- pyrophanite (MnTiO3), neutral Ti on the Mn site (Ti_Mn), 40-atom cell: vdW-DF net spin moment of the cell 3 μB, largest spin moment on one atom 4.302 μB
- ordered SrZr0.5Ti0.5O3 (I4/m), neutral vacant Zr site (Vac_Zr), 40-atom cell: LDA (remark: doubtful: the moment doesn't fit the electron count, so bands are partly filled on this k-mesh) net spin moment of the cell 1.765 μB, largest spin moment on one atom 0.275 μB